DFT results

When the (101) SnV2 surface (space group I4/mmm) (12.1 Å film) is calculated with HSE12, the DOS near EF (about ±0.2 eV) is 0.466 states/eV per atom.

When neutral Li_i in CuK3C4N4 (space group R3c) (24-atom cell) is calculated with DFT (r2SCAN), the calculated largest eigenvalue gap in the neighborhood of the Fermi level is 2.986 eV and the calculated HOMO-LUMO gap is 0.381 eV.

When Al8C3N4 (space group R-3m) is calculated with DFT (r2SCAN), the unit-cell parameter a is 3.213 Å and the lattice constant c is 55.36 Å. When it is measured, a = 3.211 Å.

When As substituting for O (2-fold site) in Rb3NaW2O8 (space group P-3m1) (1 in 16) is calculated with GAM, the total magnetic moment per cell is 1 μ_B and the maximum site-projected spin moment is 0.339 μ_B.

When the (11-20) Ca2SrN2 surface (space group P-3m1) (7.9 Å film) is calculated with DFT (r2SCAN), the ionisation energy is 2.74 eV.

When HfNi2Ge2 (space group P4/nmm) is calculated with WC, the DOS near EF (about ±0.2 eV) is 0.450 states/eV per atom.

We ran r2SCAN+rVV10 on the (110) Pd4P surface (space group I41/a) (7.2 Å film) and found that its E_surf is 1.69 J m-2.

We ran r2SCAN+SOC on Pt7Cu (space group Fm-3m) and found that its DOS near EF (about ±0.4 eV) is 1.070 states/eV per atom.

We ran EAM (force field) on the (110) surface of MgZrPtAg (space group F-43m) (7.0 Å film) and found that its E_surf is 1.32 J m-2.

When the (010) W2TaTi surface (space group Imm2) (9.0 Å film) is calculated with EAM (force field), the E_surf is 2.03 J m-2.

We ran DFT (PBEsol) on Si2GeO6 (space group Cm) and found that its G_VRH is 125.7 GPa, its polycrystalline Young's modulus (Hill) is 317.0 GPa, its mixing energy relative to GeO2 and SiO2 in the C2/m structure is 20.48 meV/atom, its νH is 0.261, its longitudinal sound speed in the polycrystalline material is 9.095 km/s and its transverse wave speed cT in a polycrystalline solid is 5.174 km/s.

We ran DFT-LDA on BaCaCuAl (space group R3m) and found that its DOS near EF (about ±0.4 eV) is 0.860 states/eV per atom.